DFT results

ruthenium (0001) bearing a complete H adlayer in the fcc positions, surface Ru atom (bonded to 2 H and 9 Ru, and to N of the adsorbate; 0.1 Å above the adsorbate-free surface's top heavy atom) beside reacted NH2 (turned into NH3 (with H from the slab, on Ru)), surface coverage 0.99 nm⁻²; PBEsol ΔSCF on r²SCAN+rVV10 geometries (remark: other products may be lower); Ru 3d5/2 core-electron binding energy (CEBE) from EF on a scale anchored to one measured line: 279.97 eV; ΔEB(Ru 3d5/2) relative to the substrate line: -0.02 eV